{"compound": "an extra Ca atom in amorphous SiO2 of ordinary density, built by bond switching", "system": "charge +2, Fermi level at mid-gap, mean over cells' lowest sites", "method": "HSE06 on r2SCAN geometries", "remark": "not checked against measurements; the glass is a bond-switching model", "incorporation energy relative to an isolated Ca atom [eV]": -4.08}
{"compound": "an extra Ca atom in hydrogenated amorphous silicon carbide (SiC:H) with 42% H", "system": "Fermi level at mid-gap", "method": "r²SCAN", "remark": "not checked against measurements; the glass is a bond-switching model; no lower charge was tried", "lowest-energy charge state [e]": 0.00}